DFT results

Compound; Case; Functional; Remark; Result
aqueous conversion of [Ru(C6H4O2)(H2O)4]⁺ (octahedral, doublet, ligand bound by 2 phenolic O) to [Ru(C6H5O2)(OH)(H2O)3]⁺ (octahedral, doublet, ligand bound by 1 phenolic O and 1 phenolic OH, protonated at coordinated phenolic O); "balanced by liquid water; ligand, in any protonation state: catecholate"; LC-ωPBE-D3(BJ)/SMD//B3LYP-D4 with no outer waters; not checked against measurements; standard Gibbs free energy change at 25 °C 6.8 kJ/mol
pristine TiN(100); benzenethiol adsorbed, surface cell area 1.16 nm²; RPBE//r²SCAN+rVV10; not checked against measurements; non-dissociative adsorption energy (negative if bound) 0.31 eV
the Σ37 (610)[001] symmetric tilt grain boundary in CsCl-type IrAl; -; r²SCAN + Landauer transport; "this method missed its lab check on pure metals' clean boundaries; may not be converged"; "resistance–area product (RA) 4.92 fΩ m²; average electron reflection coefficient 61.3 %; G/A (Landauer) 0.1246 ×10¹⁵ S/m²"
reaction O2* → 2 O* on Si-terminated hexagonal MoSi2(10-11); -; optB88-vdW//rev-vdW-DF2; "the same calculation in rev-vdW-DF2 missed its lab check; it probably has a faster way to split"; "activation energy from the adsorbed reactant 0.00 eV; energy of the activated complex relative to the reactant in the gas phase -2.92 eV"